Simulation summary

crystal	space group	theory	remark	formation energy per atom [eV per atom]
Ba₂ZnAsBi	P2₁/m	SevenNet-0 (machine-learned potential)	-	-0.89
K₂AuBr₄	P4/mmm	r²SCAN	-	-1.33
ordered Cd₀.₂₅Hg₀.₇₅Se	P4̄3m	r²SCAN	-	-0.36
MgNi4Ga3	R-3m	r²SCAN+rVV10	-	-0.36
HfWSi₂C₄	P3m1	r²SCAN	-	0.01
YBiSe	P4/nmm	MACE-MPA-0 (machine-learned potential)	-	-1.20
antimony(V) selenide	C2/m	LDA	-	-0.07
La₂ZnSi	P2₁/m	OFR2	doubtful: it includes the strain energy of another functional's geometry	-0.56